{"compound": "As vacancy close to the interface between Al2O3 and the As-terminated GaAs(001) surface", "system": "at a depth of 0.7 Å in GaAs, measured from interface 1 between its upper As-terminated (001) face and Al2O3", "method": "TASK", "remark": "one site in one model; includes a wider rearrangement of the stack; the defect moves or rebonds away from this site; the carrier is trapped on other atoms nearby; the same calculation in HSE06 missed its lab check", "-1/-2 trap level above the GaAs valence band edge [eV]": 1.48}